{"formula": "gas-phase reaction WOF4(OH2) → WOF4 + H2O", "xc": "PBE0-D3(BJ)", "remark": "this method missed its lab check", "BDE_298 [kJ/mol]": 65.6, "entropy change of the reaction at 298 K and 1 bar [J/(mol K)]": 126}
{"formula": "rutile SnO₂", "case": "nitrogen incorporated on the oxygen sublattice (NO)", "xc": "r²SCAN", "remark": "this charge state isn't settled", "distance between N and its nearest neighbor Sn in the +1 charge state [angstrom]": 2.10, "N off-site displacement, q = +1 [angstrom]": 0.02}
{"formula": "gas-phase negative ion formation via e⁻ + MoClBr₃ → MoBr₃⁻ + Cl", "xc": "PBE0-D3(BJ)//ωB97X-D3(BJ)", "remark": "not checked against measurements", "0 K thermochemical threshold energy [eV]": 0.84}
{"formula": "rhodium (211) substrate carrying an adsorbed layer of atomic aluminum", "case": "surface cell area 1.07 nm²", "xc": "RPBE//rev-vdW-DF2", "remark": "not checked against measurements", "E_f per adsorbate at 16.9 nm⁻² (average, referenced to bulk Al) [eV]": -0.99}
{"formula": "clean Si0.5Ge0.5(001)-2×1", "case": "band of the Si-Si stretch of SiH bonded to two Cl and Si (mixed with the motion of the slab's own bonds; symmetric Si-Cl stretch of Cl bonded to Si; one mode per cell) at the reacting site after the step SiH2Cl2(g) → SiHCl2* + H* (at the two atoms of one dimer (bare Si and bare Si)), cell area 2.5 nm²", "xc": "r2SCAN+rVV10", "remark": "the product may have lower forms", "harmonic vibrational frequency [cm^-1]": 448}
{"formula": "the reaction Al(CH3)2Cl* + RhCl(PF3)2* → Al(CH3)2Cl2* + Rh(PF3)2* on Al/Rh-terminated RhAl(110)", "xc": "RPBE//rev-vdW-DF2", "remark": "this method puts whole depositions too far uphill", "reaction energy E_rxn, non-interacting separate adsorbates [eV]": -0.66}
{"formula": "AlH₃* on Al-terminated RuAl(100)", "xc": "RPBE//rev-vdW-DF2", "remark": "the same calculation in rev-vdW-DF2 missed its lab check on binding energies", "harmonic free energy of adsorption at 10 Pa and 200 °C [eV]": -0.74, "harmonic free energy of adsorption at 10 Pa and 300 °C [eV]": -0.49, "harmonic free energy of adsorption at 10 Pa and 400 °C [eV]": -0.24}
{"formula": "amorphous HfO2 with 6.7 OH per nm²", "case": "reaction [C6H6N]* + Hf(OtBu)4 → OtBu* + [C6H6N]Hf(OtBu)3 (Hf(OtBu)4 = tetrakis(tert-butoxo)hafnium) at a full inhibitor layer of aniline (bound by aniline + OH* → C6H6N* + H2O; 4.2 per nm²), less one molecule per cell,, 1.19 nm² cell, gas at 10 Pa", "xc": "transition-state theory on HSE06-D3(BJ)//r2SCAN+rVV10", "remark": "not checked against measurements; an unconfirmed saddle; crowded by its periodic images; one patch of a glass that a learned potential made; with estimated vibrations", "log10 of the net rate per site in s⁻¹ at 150 °C, ignoring competing reactions": -17.9, "log10 of the net rate per site in s⁻¹ at 250 °C, ignoring competing reactions": -15.7, "log10 of the net rate per site in s⁻¹ at 350 °C, ignoring competing reactions": -14.1}
{"formula": "amorphous SiBCN with 8% H (modelled as Si28B24N54C8H10)", "case": "reaction B-C + H2 → B-H + H-C of one molecule with one B-C bond, at one 1.61 Å bond picked as typical, with the attacked B bonded to 2 N and 1 C, and the leaving C to 1 B and 3 Si at angles of 102°, 110° and 132° to the bond, with the molecule beside it, before it reacts", "xc": "r2SCAN+rVV10", "remark": "the glass is a bond-switching model", "internuclear distance r between the attacked boron and the leaving carbon [angstrom]": 1.61, "internuclear distance r between the target boron and the molecule's hydrogen atom that attacks it [angstrom]": 3.99, "interatomic distance between the reacting molecule's attacking H and the migrating H [angstrom]": 0.75, "distance between the leaving C and the transferred H [angstrom]": 4.33}
{"formula": "electron-impact polar dissociation of VS gas to S⁻ + V⁺", "xc": "ωB97M-V//ωB97X-D3(BJ)", "remark": "not checked against measurements; unsure, as CCSD(T) disagrees", "0 K thermochemical threshold energy [eV]": 8.60}
{"formula": "the gas-phase dissociation Bi(OH) → Bi + OH", "xc": "B2GP-PLYP-D3(BJ)//ωB97X-D3(BJ)", "remark": "not checked against measurements", "energy required to break the bond at T = 0 K [eV]": 2.75}
{"formula": "β-Ga₂O₃", "sg": "C2/m", "case": "mercury incorporated on the gallium sublattice (HgGa), 6-fold O-coordinated Ga site, mean distance 2.00 Å, total magnetic moment 1 μB for q = 0 and 0 μB for q = -1", "xc": "HSE", "remark": "the host also self-traps holes; such values missed their lab check", "emission linewidth at 0 K for hole capture by the -1 charge state [eV]": 0.44}
{"formula": "rutile (001) TiO₂/HfO₂ SL", "case": "1 and 1 cation planes in turn, stress-free, space group Cmm2", "xc": "r2SCAN+rVV10", "remark": "not checked against measurements", "calculated bandgap [eV]": 3.02}
{"formula": "Si₀.₇₅Ge₀.₂₅(001)-(2×1) with H background coverage around the reaction site, fully strained to Si (−1.0%)", "case": "reaction Cl* + H* → HCl(g) (recombinative desorption) at the two atoms of one dimer (Ge-Cl and Ge-H), 2.36 nm² surface cell", "xc": "rev-vdW-DF2//r2SCAN+rVV10", "remark": "r2SCAN+rVV10 missed its lab check on barriers; one random arrangement of the alloy", "Ea [eV]": 1.58, "ΔE‡_rev (adsorbed products) [eV]": 0.03, "Ea,overall incl. desorption (largest energy increase from any state to a later one) [eV]": 1.83}
{"formula": "InGaZnO₄ (indium gallium zinc oxide)", "sg": "P2/m", "case": "selenium incorporated on the oxygen sublattice (SeO), Ga and Zn ordered in rows, charge +2, on the O site with 2 Ga at 1.90 Å and 2 Zn at 1.99 to 2.34 Å, atom: Se with 1 O at 1.84 Å, 1 Zn at 2.32 Å and 2 Ga at 2.41 to 2.42 Å, part of the defect", "xc": "PBEsol ΔSCF on r2SCAN geometries", "remark": "such values missed their lab check, which had only other elements", "Se 3d BE shift referenced to the selenium-on-oxygen defect with charge 0 [eV]": 2.63}
{"formula": "scission of surface-bound B2 to 2 surface-bound B atoms on the Al/Co termination of CoAl(110)", "xc": "harmonic transition-state theory on optB88-vdW//rev-vdW-DF2", "remark": "the same calculation in rev-vdW-DF2 missed its lab check on barriers; the surface itself rearranges; the saddle has no imaginary mode on a rigid slab", "base-10 logarithm of the forward reaction rate constant in s⁻¹ at 200 °C": 11.0, "base-10 logarithm of the forward reaction rate constant in s⁻¹ at 300 °C": 11.4, "base-10 logarithm of the forward reaction rate constant in s⁻¹ at 400 °C": 11.7}
{"formula": "GaAs", "sg": "F-43m", "case": "As on Ga's site at the As core of the 90° Shockley partial, Burgers vector 1/6⟨112⟩, line along ⟨110⟩, glide plane (111), core structure: glide set, with the double-period reconstruction, one defect per 16.0 Å of line", "xc": "HSE06 on r2SCAN geometries", "remark": "the same calculation in r2SCAN missed its lab check in Si; includes the potential of a charged line, which depends on the cell", "defect–dislocation interaction energy at EF = Eg/2 above the VBM, attraction counted as positive, charge -2 at the core and +1 in bulk [eV]": 1.16}
{"formula": "diamond cubic Si", "case": "pair made of the oxygen interstitial and a substitutional tellurium atom (Oᵢ–Te_Si), charge 0, atom: Te with 4 Si at 2.60 to 2.69 Å and 1 O at 3.05 Å, part of the defect", "xc": "r2SCAN ΔSCF", "remark": "such values missed their lab check, which had only other elements; one k-point can split like atoms by about 0.3 eV; less sure, as charge may have moved towards the hole", "Te 3d BE shift referenced to the tellurium-on-silicon defect with charge +2 [eV]": -1.35, "final-state contribution to the Te 3d core-level shift relative to Te on the Si site in charge state +2 [eV]": -0.14}
{"formula": "Cu₃Sn intermetallic", "sg": "P6₃/mmc", "case": "geometry optimized at the r²SCAN level", "xc": "LAK", "average carrier speed at the Fermi level [×10⁵ m/s]": 10.9}
{"formula": "gaseous SnBrI2", "case": "name: bromodiiodotin", "xc": "PBE0-D3(BJ)//ωB97X-D3(BJ)", "remark": "not checked against measurements; probably a little low, as the bonds to iodine come out too short", "EA_v [eV]": 3.12, "vertical detachment energy (VDE) of the anion [eV]": 4.01}
{"formula": "clean Pt(111) surface", "case": "tricarbonyl(trimethylenemethane)ruthenium adsorbed on a full inhibitor layer of trimethoxy(propyl)silane (bound by Si(nPr)(OMe)3 → SiC6H15O3* + ½ H2; 1.8 per nm²), less one molecule per cell,, A = 1.67 nm², P = 10 Pa", "xc": "transition-state theory on r2SCAN+rVV10", "remark": "not checked against measurements; with estimated vibrations", "log10(θ) at adsorption-desorption equilibrium for the intact molecule, 250 °C, reactions ignored": 0.0}
{"formula": "Cl loss from Al(CH₃)₂Cl* to give Al(CH₃)₂* and Cl* on the Al-terminated (001) facet of θ-CuAl₂ already covered by 21.9 Cu adatoms per nm²", "case": "surface cell area 1.46 nm²", "xc": "harmonic transition-state theory on rev-vdW-DF2", "remark": "this method missed its lab check on clean surfaces' barriers; the layer has a lower arrangement that the search missed; the barrier may be too high, as the path starts above the reactants' lowest state; the surface itself rearranges; counts from the reactant's rearranged layer; the top may be too high, as its layer is in a higher form than the reactant's; the layer is metastable", "log10 of the fraction of gas-phase collisions with the surface that lead to reaction at 300 °C": 0.0}
{"formula": "dissociation of IrI⁺ into Ir and I⁺ in the gas phase", "xc": "ωB97M-V//ωB97X-D3(BJ)", "remark": "not checked against measurements; includes a large, rough spin-orbit shift; the ion may have a lower form", "ΔE of dissociation at 0 K [eV]": 4.25}
{"formula": "YNiAl intermetallic", "sg": "P6̄2m", "case": "geometry optimized at the r²SCAN level", "xc": "r2SCAN with spin–orbit coupling", "ballistic-limit conductance per cross-sectional area, current crossing the (0001) plane [×10¹⁵ S/m²]": 0.772, "ballistic-limit conductance per cross-sectional area, current crossing the (101̄0) plane [×10¹⁵ S/m²]": 0.444, "ballistic-limit conductance per cross-sectional area, current crossing the (112̄0) plane [×10¹⁵ S/m²]": 0.450, "ballistic-limit conductance per cross-sectional area, current crossing the (101̄1) plane [×10¹⁵ S/m²]": 0.732}